Calculated properties

[rev-vdW-DF2//r²SCAN+rVV10] bare TiN(100), reaction Mo(CO)6 → Mo(CO)5* + CO*, 1.16 nm² cell (remark: not checked against measurements): reaction energy (from the separated reactants to the adsorbed products, with the surface annealed) = -1.81 eV
[r²SCAN+rVV10] amorphous HfO2 with 6.7 OH per nm², reaction Hf(NMe2)4 → HfC8H24N4(H)* (in which the surface's O-H bond parts, with what it took from the surface in brackets; Hf(NMe2)4 = tetrakis(dimethylamido)hafnium) at a full inhibitor layer of butyltrihydroxysilane (bound by Si(nBu)(OH)3 + OH* → SiC4H11O3* + H2O; 4.2 per nm²), 1.19 nm² cell (remark: not checked against measurements; one patch of a glass that a learned potential made; the reference layer relaxed to a lower form): reaction energy (from the separated reactants to the adsorbed products) = -1.16 eV
[optB88-vdW//r²SCAN+rVV10] amorphous SiO2 surface bearing 4.1 OH groups per nm², reaction O-H* + Cu(hfac)2 → O-Cu(hfac)* + Hhfac (Cu(hfac)2 = bis(hexafluoroacetylacetonato)copper) at a full inhibitor layer of (dimethylamino)trimethylsilane (bound by SiMe3(NMe2) + H* → SiC3H9* + C2H7N; 2.8 per nm²), less one molecule per cell,, in-plane cell area 1.45 nm² (remark: not checked against measurements; one patch of a glass that a learned potential made; the slab has a lower form): reaction energy (from the separated reactants to the adsorbed products) = -0.25 eV, reaction energy (from the separated reactants to the separated products) = 0.58 eV
[r²SCAN+rVV10] clean Cu(111) surface, reaction Ru(tmm)(CO)3 → Ru(CO)3* + tmm* (Ru(tmm)(CO)3 = tricarbonyl(trimethylenemethane)ruthenium) at a full inhibitor layer of isopropanol (bound by iPrOH → C3H7O* + ½ H2; 3.4 per nm²), less one molecule per cell,, in-plane cell area 1.48 nm² (remark: not checked against measurements; the inhibitors move aside, over an unknown barrier): reaction energy (from the separated reactants to the adsorbed products) = -0.91 eV